Computed values

Formula; System; Theory; Remark; Result
amorphous InGaZnO4 of low density (5.24 g/cm³); "Zn atom (bonded to 4 O; 2.54 Å from the defect) at interstitial H (charge -1; as a hydroxyl; nearest metals Zn at 2.4 Å, Zn at 2.5 Å, Zn at 2.6 Å, In at 3.1 Å and Ga at 3.3 Å)"; HSE06 on r²SCAN geometries; "such values missed their lab check; a learned potential made the glass; metals trap two of the electrons, and in HSE06 such forms are almost never as stable as charge +1; includes a lasting rearrangement of the glass"; zinc-67 quadrupolar coupling C_Q 31.0 MHz
monoclinic (P21/c) ZrO2 where Al and Y occupy 6.25% and 6.25% of the cation sites and compensating vacancies occupy 3.12% of the O sites; stress-free, one quasi-random Zr28Al2Y2O62 cell; r²SCAN+rVV10; -; "density 5.582 g cm⁻³; effective polar vibrational mode frequency 343 cm^-1"
gas-phase ion-pair formation e⁻ + AsH2(vinyl) → AsH2⁻ + C2H3⁺ + e⁻; -; PBE0-D3(BJ)//ωB97X-D3(BJ); not checked against measurements; reaction threshold energy from thermochemistry at 0 K 10.52 eV
F⁻-mediated aqueous Si–N bond hydrolysis in the SiF3-NHSiH3 cluster model of SiN_x; 3 further explicit waters, etchant at 1 mol/L, an alternative to the lowest path found, associative path; r²SCAN-D4/SMD//B3LYP-D4; "this method missed its lab check; ωB97M-V's Si-N barriers are far below those from measured etch rates"; Gibbs free energy of activation ΔG‡ at 25 °C for the greatest climb from the reactants or any previously reached minimum 22.8 kJ mol⁻¹
amorphous In-Ga-Zn oxide (In:Ga:Zn = 4:1:1); "In atom (neighbours O at 2.06, 2.11, 2.13, 2.23 and 2.25 Å; nearest metal In at 3.11 Å; 4.75 Å from the defect) at an O vacancy (charge +1; the missing O was bonded to 2 In and 1 Ga; nearest metals In at 1.5 Å, Ga at 2.6 Å, In at 2.7 Å, Zn at 3.2 Å and In at 4.7 Å)"; DFT (r2SCAN); "not checked against measurements; a learned potential made the glass; this method's Ga and In couplings were 30 to 70% too small in two measured radicals; the isotropic part lacks core polarization; this form is never the stable one in HSE06"; "isotropic hyperfine parameter a for In-115 43.9 MHz; principal value of A(¹¹⁵In) with the smallest magnitude 42.4 MHz; middle eigenvalue of the In-115 hyperfine matrix (ordered by magnitude) 42.8 MHz; ¹¹⁵In A-tensor principal value (largest by absolute value) 46.4 MHz"
cation–anion co-doped tetragonal Hf0.5Zr0.5O2 (P42/nmc) with Gd on 6.25% of cation sites and F on 3.12% of anion sites; stress-free, one quasi-random Hf15Zr15Gd2O62F2 cell; r²SCAN+rVV10; not checked against measurements; "shortest edge length of the pseudo-cubic unit cell 5.091 angstrom; middle pseudocubic lattice parameter 5.102 angstrom; longest pseudocubic lattice parameter 5.205 angstrom"
amorphous phase of ZrO2; reaction Zr-O + H2 → Zr-H + H-O of one molecule with one Zr-O bond, at one 2.13 Å bond picked as typical, with the attacked Zr bonded to 6 O, and the leaving O to 3 Zr at angles of 110° and 143° to the bond, with the molecule beside it, before it reacts; r²SCAN+rVV10; "a learned potential made the glass; other bonds change too"; "distance between the attacked Zr and the leaving O 2.16 angstrom; r(Zr_attacked–H_mol) for the molecule's attacking atom 2.24 angstrom; H(attacking)–H(transferred) distance 0.76 angstrom; leaving O–transferred H separation 2.42 angstrom"
surface reaction MoF2_ads → MoF_ads + F_ads on Mo(110) with 3.6 × 10¹⁴ cm⁻² of preadsorbed F; 1.12 nm² cell; optB88-vdW//rev-vdW-DF2; this method puts whole depositions too far uphill; ΔE_r (each adsorbed species calculated separately) 0.24 eV
In-Zn-O in the amorphous phase (In:Zn at. ratio 1:3); "Zn atom (bonded to 4 O; 2.74 Å from the defect) at interstitial H (charge +1; as a hydroxyl; nearest metals Zn at 2.1 Å, Zn at 2.4 Å, In at 2.6 Å, In at 2.7 Å and Zn at 2.7 Å)"; LAK on r²SCAN geometries; "such values missed their lab check; a learned potential made the glass; includes a lasting rearrangement of the glass"; zinc-67 quadrupolar coupling C_Q 25.0 MHz
zinc blende GaN with Lu on 4.17% of the cation sites; stress-free, one quasi-random Ga46Lu2N48 cell; r²SCAN+rVV10; -; volume/cation 23.00 Å^3
ZrO2 in the monoclinic P21/c structure, Si content 6.25% of cation sites, uncompensated oxygen-vacancy content 1.56% of oxygen sites; stress-free, one quasi-random Zr30Si2O63 cell; DFT-PBEsol; not checked against measurements; total energy relative to the ferroelectric orthorhombic phase (Pca21) -42.4 meV per formula unit
gas-phase reaction TeClI → TeCl + I; -; r²SCAN-D4//PBE0-D3(BJ); spin-orbit coupling is treated only roughly; BDE at 298 K 157.0 kJ mol⁻¹
reaction Ru(EtCp)2* → Ru(cyclo[C(CHCH3)CHCHCHCH])(EtCp)* + H* on Ru(0001) precovered with 3.8 NH per nm²; 1.59 nm² cell; optB88-vdW//rev-vdW-DF2; "the same calculation in rev-vdW-DF2 missed its lab check on clean surfaces' barriers; any barrier to entering the layer is left out"; transition-state energy relative to the gas-phase reactant -0.27 eV
CO on Ir(111); -; RPBE//rev-vdW-DF2; the same calculation in rev-vdW-DF2 missed its lab check on binding energies; "ΔG of adsorption at 200 °C and a pressure of 10 Pa, harmonic adsorbate model -0.63 eV; ΔG of adsorption at 300 °C and a pressure of 10 Pa, harmonic adsorbate model -0.39 eV; ΔG of adsorption at 400 °C and a pressure of 10 Pa, harmonic adsorbate model -0.16 eV"
Al-terminated θ-CuAl2(110) / 4 atomic planes of Mo2N (fcc metal with ordered N in half of its octahedral holes)(001) / Al-terminated θ-CuAl2(110) junction; listed from the bottom up, matched at 5:6:5 surface cells, strained by up to 3.2%, each crystal's close-packed rows turned from the last one's by 16° then 16°; DFT (r2SCAN); "an idealized interface; a lower structure may exist"; "interlayer distance between the lower CuAl2 and Mo2N 2.02 angstrom; shortest Al–N interatomic distance at the lower CuAl2/Mo2N interface 2.03 angstrom; shortest Al–Mo interatomic distance at the lower CuAl2/Mo2N interface 2.58 angstrom; shortest Cu–N interatomic distance at the lower CuAl2/Mo2N interface 2.70 angstrom; shortest Cu–Mo interatomic distance at the lower CuAl2/Mo2N interface 2.65 angstrom"
electron-attachment-induced fragmentation of vapor-phase AsHF into AsF⁻ and neutral H; -; ωB97M-V//ωB97X-D3(BJ); not checked against measurements; reaction threshold energy from thermochemistry at 0 K 1.76 eV